DFT results

DD-PBE0 on HSE06 geometries predicts that Hf on Al's site next to Mg on Al's site in α-Al2O3 in R-3c (charge +1, spin 1/2, about C1 symmetry, nucleus: O with 3 Al at 1.84 to 2.02 Å and 1 Mg at 2.36 Å, with the most spin) has an isotropic ¹⁷O HFCC of -57.0 MHz, an electron–nuclear dipolar coupling constant T for ¹⁷O (A∥ = A_iso + 2T) of -103 MHz, a quadrupolar coupling constant χ of oxygen-17 of -11.3 MHz and a N↑ − N↓ in the atom's Voronoi cell of 0.653 electrons.